Simulation summary

The reaction O-H* + Mo(PhEt)2 → O-Mo(PhEt)(PhEt·H)* (Mo(PhEt)2 = bis(ethylbenzene)molybdenum) at a full inhibitor layer of aniline (bound by aniline + OH* → C6H6N* + H2O; 4.5 per nm²) on amorphous Al2O3 with 7.2 OH per nm² (1.11 nm² cell) was studied in rev-vdW-DF2//r2SCAN+rVV10 (remark: not checked against measurements; a structure isn't fully relaxed; a surface atom is drawn up, over an unknown barrier; crowded by its periodic images; from a constrained structure, not a true saddle; one patch of a glass that a learned potential made; the slab has a lower form), where its E_TS − E_IS, with the adsorbed state as initial state (IS) equals 9.56 eV.

Within ωB97X-D3(BJ), gaseous Co(CH2CHCH2)(CO)2 is found to have a dipole moment of 2.02 D.

Within RPBE on r2SCAN geometries, Al on Si's site in MoSi2 [I4/mmm] (remark: not checked against measurements; may not be converged with the cell's size) is found to have a solution energy of Al relative to bulk Al and bulk Si of 0.04 eV.

Within r2SCAN+rVV10, a free-standing (011) film of 8 cation layers cut from monoclinic (P21/c) Hf0.5Zr0.5O2 (Hf and Zr in alternate planes, with 1 × (O replaced by NH) on each face per 38 Å² cell) (remark: not checked against measurements; sensitive to the arrangement of H) is found to have an effective coordination number (ECN) in cation layer 1, counting from the face with higher E_vac of 5.3, an effective coordination number (ECN) in cation layer 2, counting from the face with higher E_vac of 6.2, an effective coordination number (ECN) in cation layer 3, counting from the face with higher E_vac of 6.8, an effective coordination number (ECN) in cation layer 4, counting from the face with higher E_vac of 6.8, an effective coordination number (ECN) in cation layer 5, counting from the face with higher E_vac of 6.8 and an effective coordination number (ECN) in cation layer 6, counting from the face with higher E_vac of 6.8.

Within PBEsol, a rutile cell of 16 TiO2 formula units with 2 Ti replaced with Al and 1 O atom removed (lowest arrangement found, (101) film strained 50% of the way to the lattice of IrO2, space group P1, the ideal rutile cell's axes) (remark: the same calculation in r2SCAN+rVV10 missed its lab check; the rutile cell can't hold a distortion that may lower it; functionals give different space groups; for one orientation of the dopants; the cell is polar, so this may be a frozen ferroelectric's response; r2SCAN+rVV10 missed a lab check of how strain shifts anatase's soft mode; undoped rutile TiO2 comes out much too soft) is found to have a soft-mode frequency ω_s in the a direction of 74 cm-1, an ω_soft (E ∥ b) of 74 cm-1, a soft phonon frequency for polarization along c of 58 cm-1, a Δε_soft/ε_ion along a of 0.41, a proportion of the ionic dielectric response along b arising from the soft phonon of 0.36 and a Δε_soft/ε_ion along c of 0.69.

the gas-phase dissociative ionization e⁻ + imidazole → C3H3N2 (SMILES C1=CN=C[N]1) + H⁺ + 2 e⁻ was studied in r2SCAN-D4//ωB97X-D3(BJ), where its thermodynamic threshold energy at 0 K equals 17.57 eV.

an isolated pair of neutral K and Hf atoms (lowest electronic state found, relative to the separate atoms) was studied in scalar-relativistic ωB97M-V (remark: not checked against measurements; lacks spin-orbit coupling, which matters here), where its two-body interaction energy at 1.6 Å separation equals 15.09 eV, its two-body interaction energy at 1.8 Å separation equals 7.470 eV, its two-body interaction energy at 2 Å separation equals 3.834 eV, its two-body interaction energy at 2.2 Å separation equals 2.067 eV, its two-body interaction energy at 2.4 Å separation equals 1.137 eV and its two-body interaction energy at 2.6 Å separation equals 0.603 eV.

Within rev-vdW-DF2, Ru/Si-terminated RuSi(110) (CsCl structure) with one Si atom at a depth of 4.2 Å replaced by In is found to have a height of the indium atom over the uppermost atoms of the pristine surface of -4.19 Å, an In displacement from the ideal lattice site of 0.03 Å, a distance between In and the closest Ru atom of 2.62 Å, a distance between In and the closest Si atom of 2.94 Å, a net Bader charge of In of 0.66 e and a maximal displacement magnitude among host atoms of 0.17 Å.

Within HSE06, a Ga dangling bond back-bonded to three N atoms near the SiO2/GaN(1-100) interface (0.7 Å into the GaN from interface 2, Fermi level at the VBM of GaN, against H2 molecules) (remark: one site in one model; not checked against measurements) is found to have a ΔE_f (q = +1) from the H-terminated site of -1.89 eV, a ΔE_f (q = 0) from the H-terminated site of 1.01 eV and a ΔE_f (q = -1) from the H-terminated site of 4.80 eV.

the gas-phase reaction Sr(OEt)2 → Sr(OEt) + OEt was studied in r2SCAN-D4//PBE0-D3(BJ) (remark: not checked against measurements), where its DH_298 (bond dissociation enthalpy) equals 358.2 kJ/mol.

an isolated pair of neutral Ba and Bi atoms (lowest electronic state found, relative to the separate atoms) was studied in scalar-relativistic ωB97M-V (remark: not checked against measurements), where its two-body interaction energy at 0.9 Å separation equals 628.0 eV, its two-body interaction energy at 1 Å separation equals 404.1 eV and its two-body interaction energy at 1.1 Å separation equals 266.7 eV.

Within LAK on r2SCAN geometries, an H atom (neighbours Zn at 1.60 Å (which has 3 O), Zn at 2.04 Å (5 O); nearest O at 2.55 and 2.73 Å) at interstitial H (charge -1; as H on metal; nearest metals Zn at 1.6 Å, Zn at 2.0 Å, Zn at 2.6 Å, Ga at 3.1 Å and Ga at 3.2 Å) in a-InGaZnO4 at a low density of 5.53 g/cm³ (remark: such values missed their lab check, which had only other elements; a learned potential made the glass; usually not the lowest form at this charge) is found to have a C_Q(²H) of 0.057 MHz and an EFG tensor asymmetry of 0.28.

A Ga atom (with a share of the trapped electrons; neighbours O at 1.88, 1.92 and 2.06 Å; nearest metal Ga at 2.61 Å; 1.63 Å from the defect) at an O vacancy (charge 0; the missing O was bonded to 3 Ga; nearest metals Ga at 1.6 Å, Ga at 1.8 Å, Ga at 2.4 Å, Zn at 2.7 Å and Ga at 3.5 Å) in non-crystalline In–Ga–Zn oxide with [In]:[Ga]:[Zn] = 1:2:1 was studied in r2SCAN ΔSCF (remark: not checked against measurements; a learned potential made the glass), where its ΔBE(Ga 2p) relative to the Ga mean in the defect-free film equals -0.03 eV.

Ta at the Σ11 (113) symmetric tilt boundary about [1-10] in fcc Ir (substituting for Ir, 1.17 solute atoms per nm²) was studied in PBEsol with spin–orbit coupling + Landauer transport (remark: the same calculation in r2SCAN missed its lab check on pure metals' clean boundaries; may not be converged), where its added area-specific resistance vs. the undoped boundary equals 0.069 fΩ m², its RA equals 0.397 fΩ m², its electron reflection coefficient R (mean) equals 43.5 % and its area-normalized Landauer conductance equals 1.096 ×10¹⁵ S/m².

Within HSE06, fluorite-type AuGa2 (r2SCAN structure) is found to have a specific Sharvin conductance, (001) plane of 0.701 ×10¹⁵ S/m², a specific Sharvin conductance, (110) plane of 0.708 ×10¹⁵ S/m² and a specific Sharvin conductance, (111) plane of 0.735 ×10¹⁵ S/m².

Within optB88-vdW//rev-vdW-DF2, the reaction AlI* + H* → Al* + HI* on Mo(321) (remark: this method puts whole depositions too far uphill) is found to have a reaction energy E_rxn, non-interacting separate adsorbates of 2.12 eV.

The reaction [C2H5O]* + HfCp2Me2 → Me* + [C2H5O]Hf(C5H5)2Me (HfCp2Me2 = bis(cyclopentadienyl)dimethylhafnium) at a full inhibitor layer of ethanol (bound by EtOH → C2H5O* + ½ H2; 6.7 per nm²), less one molecule per cell, on bare W(110) (1.48 nm² cell) was studied in optB88-vdW//r2SCAN+rVV10 (remark: not checked against measurements; a higher saddle may lie on the way; an inhibitor lifts off the surface, over an unknown barrier; includes a rearrangement of the surface; the reference layer relaxed to a lower form; the top may be a constrained point on the way into the layer), where its ΔE_TS (vs. separated reactants) equals 1.68 eV.

a Si dangling bond (backed by two O and one Ge) near the interface of SiO2 on Ge(001) (1.1 Å into the amorphous SiO2 from interface 2, total charge 0, reaction: Si-H → bare Si + H in a nearby bond) was studied in RPBE (remark: one path at one site in one model; the same calculation in HSE06 missed its lab check), where its energy of the final state relative to the initial state equals 2.18 eV.

Hydrogen trapped by the aluminum vacancy in niobium trialuminide [I4/mmm] (the lowest of the inequivalent Al sites, H next to 2 Nb and 2 Al) was studied in r2SCAN (remark: rough, from a coarse k-mesh), where its Ω_rel equals -2.9 Å³.

adsorbed CO on Si-terminated NbSi2(10-12) was studied in r2SCAN+rVV10//rev-vdW-DF2 (remark: the same calculation in rev-vdW-DF2 missed its lab check), where its E_ad (negative = bound) equals -1.46 eV and its formation energy referenced to gas-phase CH4, H2O and H2 equals 1.61 eV.

Within r2SCAN+rVV10, the etch step (*Si)Si(OH)3 + H2O(g) + NH3(g) → *SiH + NH3(g) + Si(OH)4(g) (H2O breaking the last Si-Si back bond, with NH3 as the proton's relay; once the site has reacted with 2 H2O) on Si(111), with one H on each top Si atom (1.15 nm² cell) (remark: this method missed its lab check on barriers; a higher saddle may lie on the way; may include the relief of strain in an etched pit) is found to have a ΔE‡_rev (adsorbed products → TS) of 1.77 eV.

a layer of atomically adsorbed hydrogen on the (131) face of C54 TiSi2 terminated by Si and Ti (indexed with a < b < c) (1.11 nm² cell) was studied in r2SCAN+rVV10//rev-vdW-DF2 (remark: not checked against measurements), where its adsorbate formation energy averaged over the layer, 16.3 nm⁻², with the chemical potential set by H2(g) equals -0.22 eV.

Within PBE0-D4//rev-vdW-DF2, solid Ga(C6H14PSe2)3 (C6H14PSe2 has SMILES CC(C)P(=[Se])([Se-])C(C)C) (molecular crystal, space group P21/c, 4 formula units per primitive cell) (remark: the same calculation in rev-vdW-DF2 missed its lab check on differences between like compounds; the molecule's bonding changes as it leaves the crystal) is found to have an energy of sublimation in the static-lattice approximation of 187.8 kJ/mol, a latent heat of sublimation at 298 K, estimated by subtracting 2RT from the static energy of 182.8 kJ/mol and a van der Waals (D4) contribution to the static-lattice sublimation energy of 199.6 kJ/mol.

Within rev-vdW-DF2, the solid phase of HfBr4 (molecular crystal, space group Pa-3, 8 formula units per primitive cell, hypothetical packing copied from the Ti analogue) (remark: the real compound may be bridged, and far less volatile) is found to have a mean Hf-Br bond length of 2.454 Å and a shortest Br···Br contact between neighboring molecules of 3.96 Å.

Within transition-state theory on r2SCAN-D4//PBE0-D3(BJ), the gas-phase reaction GaEt3 + H2S → GaEt2(SH) + C2H6 (remark: not checked against measurements; the barrier from the reactants' complex may be much higher) is found to have a base-10 logarithm of the per-molecule reaction rate in s⁻¹ at 200 °C and p(co-reactant) = 100 Pa of 0.2, a base-10 logarithm of the per-molecule reaction rate in s⁻¹ at 300 °C and p(co-reactant) = 100 Pa of 0.6 and a base-10 logarithm of the per-molecule reaction rate in s⁻¹ at 400 °C and p(co-reactant) = 100 Pa of 0.9.

Within r2SCAN, an O atom (bonded to 2 Ga and 2 Zn; 3.89 Å from the defect) at interstitial H (charge +1; as a hydroxyl; nearest metals Ga at 2.4 Å, Zn at 2.4 Å, Zn at 2.4 Å, Zn at 2.7 Å and Zn at 2.9 Å) in amorphous ternary oxide containing gallium and zinc in a mole ratio of 1 to 2 (remark: such values missed their lab check; a learned potential made the glass; includes a lasting rearrangement of the glass) is found to have a C_Q(¹⁷O) of -0.57 MHz and an EFG tensor asymmetry of 0.57.

Within r2SCAN+rVV10, Gd-doped monoclinic HfO2 (P21/c) with Gd on 6.25% of cation sites and charge-compensating vacancies on 1.56% of O sites (clamped to the polar phase's (001) plane at +2% biaxial strain, in its own lowest orientation, one quasi-random Hf30Gd2O63 cell) (remark: not checked against measurements) is found to have a smallest pseudocubic lattice constant of 5.137 Å, a b_pc (a_pc ≤ b_pc ≤ c_pc) of 5.150 Å and a longest edge of the pseudocubic cell of 5.356 Å.

monoclinic (P21/c) Hf0.5Zr0.5O2 with Al on 12.5% of the cation sites and compensating vacancies on 3.12% of the O sites (stress-free, one quasi-random Hf14Zr14Al4O62 cell) was studied in LDA, where its mean strain-clamped static permittivity, electronic plus ionic equals 18.0, its lowest principal static dielectric constant at constant strain equals 15.5, its second-largest principal static permittivity at constant strain equals 18.8 and its highest principal component of the static clamped-strain permittivity equals 19.5.

gaseous TiH3⁺ (triplet, rearranged, cation of: titanium trihydride) was studied in ωB97M-V//ωB97X-D3(BJ) (remark: the singlet is spin-contaminated, so the true gap is probably about twice this), where its singlet–triplet electronic energy gap (E_S − E_T) equals 0.43 eV.

the dissociation of adsorbed CH3C into adsorbed CH2C and H on Ru(10-11) was studied in harmonic transition-state theory on RPBE//rev-vdW-DF2, where its log10 of the rate constant of the forward reaction in s⁻¹ at 200 °C equals 5.9, its log10 of the rate constant of the forward reaction in s⁻¹ at 300 °C equals 7.1, its log10 of the rate constant of the forward reaction in s⁻¹ at 400 °C equals 7.9 and its lg(k_rev/s⁻¹) at 300 °C, site-normalised, unit coverages equals 8.4.

The reaction N-AlMe2* + NH3 → N-AlMe(NH2)* + CH4 (co-reactant's ligand exchange; following N-H* + AlMe3 → N-AlMe2* + CH4; the grafted Al is bonded to one N and one NH2 of the surface) on AlN(10-10), with one NH2 on each top Al and one H on each top N (0.93 nm² cell) was studied in transition-state theory on ωB97M-V//r2SCAN+rVV10 (remark: r2SCAN+rVV10 missed its lab check on barriers; a higher saddle may lie on the way), where its log10 r (r in s⁻¹ per free site), from the gas phase at 1 Torr and 100 °C equals -15.7, its log10 r (r in s⁻¹ per free site), from the gas phase at 1 Torr and 200 °C equals -11.7, its log10 r (r in s⁻¹ per free site), from the gas phase at 1 Torr and 300 °C equals -9.1, its log10 r (r in s⁻¹ per free site), from the gas phase at 1 Torr and 400 °C equals -7.3, its log10(k/s⁻¹) from the adsorbed state at 100 °C equals -10.1 and its log10(k/s⁻¹) from the adsorbed state at 200 °C equals -5.3.

Within LDA on r2SCAN+rVV10 geometries, a free-standing (110) slab of tetragonal (P42/nmc) HfO2 with 6 cation layers (indexed on a 3.6 × 3.6 × 5.2 Å cell, with 2 HF taken up on each face per 26 Å² cell) (remark: not checked against measurements; it may have no barrier to the lower form; sensitive to the arrangement of H; only metastable) is found to have an abs. face-to-face vacuum-level offset of 0.00 eV.